First-principles data

YSc2N3 (space group P21/m) was studied in r²SCAN, where its calculated minimum vertical band gap equals 0.411 eV. Within r²SCAN, Ga5P2As2Sb (100) (space group C2) (d_slab = 17.9 Å) is found to have a calculated minimum vertical band gap of 1.332 eV. Within r²SCAN, neutral Sn(i) in Ti6Sn2O (space group P-3m1) (27-atom simulation cell) is found to have a max. displacement of host atoms of 2.160 Å. Within r²SCAN, Br(Se) (next to 2 Cu and 2 Ge) in orthorhombic Cu2GeSe3 (1 out of 15) is found to have an a of 4.057 Å, a b of 11.73 Å, a cell length c of 5.534 Å, an average bond length at the dopant site (4 nearest neighbors) of 2.768 Å and a relative change in mean atomic volume of 1.740 %. Within r²SCAN+D3(BJ)-ATM, Mo substituting for Nb in Cs5Nb2S4Cl9 (space group Immm) (1 in 4) is found to have a calculated energy separation between the highest filled and lowest empty states of 0.497 eV. Within HSE06, the (11-20) surface of MnRh3Ga2 (space group P-3m1) (6.3 Å film) (remark: doubtful: it includes the strain energy of another functional's geometry) is found to have a surface energy of 1.84 J/m². A (110) film of Pt3Ag7 (t_film ≈ 9 Å, surface ∥ parent {111}_cubic, outermost Ag → Au) was studied in LDA, where its electron work function equals 5.59 eV. ordered ZnS0.6Se0.4 (space group C2) was studied in r²SCAN+D4, where its mean atomic volume equals 20.5 A^3/atom. Within PBEsol, La2NiGa10 (101) (space group I4/mmm) (d_slab = 4.2 Å) is found to have a DOS near EF (about ±0.2 eV) of 0.406 states/eV per atom. Within r²SCAN+D3(BJ), HfSi2C3 (100) (space group Imm2) (d_slab = 8.0 Å) is found to have a surface energy of 2.33 J/m². Within PBEsol, Au(Cd) in Cd2HgS2Te (space group I-4m2) (1 out of 10) (remark: doubtful) is found to have a total spin magnetic moment of the cell of 0.211 μB and a highest spin moment of any atom of 0.034 μB. Within HISS, neutral V(Se) in a sheet of PtSe2Br2 (20-atom simulation cell) is found to have a calculated largest spacing between adjacent energy levels near the Fermi level of 0.746 eV and a calculated energy separation between the highest filled and lowest empty states of 0.581 eV. Within r²SCAN+rVV10, In(Mg) in SrCa3Mg (space group Pm-3m) (1 out of 6) is found to have a DOS near EF (about ±0.4 eV) of 0.941 states/eV per atom. MnPtCu2 (100) (space group I4/mmm) (d_slab = 7.4 Å) was studied in r²SCAN, where its magnetic moment equals 1.15 μ_B/atom. Within r²SCAN, Pb substituting for Al in Ta2NiAl3 (space group R-3m) (1 in 12) is found to have a DOS near EF (about ±0.4 eV) of 0.456 states/eV per atom. Within HSE06, Ba2AuO2Cl (space group R-3m) is found to have an a of 4.300 Å, a cell length c of 29.31 Å, a crystal density of 5.721 g/cc, an average nearest-neighbor distance of 2.412 Å and an average distance from Ba to its 3 nearest neighbors of 2.563 Å. As(Si) (site 1 of 2) in Hf5Si4 (space group P41212) (1 out of 16) was studied in HSE06 (remark: doubtful: it includes the strain energy of another functional's geometry), where its substitution energy equals -0.43 eV. Be(Al) (next to 3 C) in Al8C3N4 (space group R-3m) (1 out of 24) was studied in HSE06, where its substitution energy equals 1.38 eV. Within SOGGA, the (101) surface of SmCo2Si2 (space group I4/mmm) (7.2 Å film) is found to have an electron work function of 4.56 eV. Within r²SCAN, Mg3Ag3Sn (space group P63/m) is found to have a DOS near EF (about ±0.4 eV) of 0.262 states/eV per atom. Within r²SCAN, Bi(Ru) in layered perovskite Sr2RuO4 (space group I4/mmm) (1 out of 5) is found to have an a of 3.926 Å, a cell length c of 12.82 Å, an average bond length at the dopant site (6 nearest neighbors) of 2.103 Å and a relative change in mean atomic volume of 4.094 %. V substituting for Ti in half-Heusler TiPtGe (space group F-43m) (1 in 8) was studied in OFR2, where its substitution energy equals 1.75 eV. Within PBEsol+DMFT, Ca2PtPd3Ga4 (space group P-4m2) is found to have a largest paramagnetic-state d-shell local moment at long times of 0.010 μB and a largest instantaneous d-electron local moment of 0.719 μB. A sheet of Mo2SSeTe2 (space group Cm) (1 layer thick) was studied in rVV10 (remark: doubtful), where its reciprocal of the direction-averaged inverse hole effective mass equals 1.375 mₑ.